| Crystal | System | Theory | Ground-state q_Bader(O) [e] | O Bader charge variation ΔQ with respect to the perfect lattice [e] |
|---|---|---|---|---|
| m-HfO2 | Zr_Hf-Nb_Hf complex, charge +1, atom: O with 1 Nb at 1.92 Å, 1 Hf at 2.13 Å and 1 Zr at 2.23 Å, 1.9 Å from the defect | r2SCAN | -1.22 | 0.07 |